Simulation summary

crystal; space group; functional; maximum on-site magnetic moment [μB]; spontaneous magnetization [T]; energy change from FM to the most stable non-FM ordering [meV per magnetic atom]
RbCoO2; P42/m; r²SCAN+U; 2.75; 0.13; -223
Ba2CoH5; I4mm; DFT (r2SCAN); 0.54; 0.00; -20
WF3; R-3c; r²SCAN+U; 1.51; 0.00; -12.5
ZnMn2N2; P63/mmc; DFT (r2SCAN); 3.62; 0.00; -521.1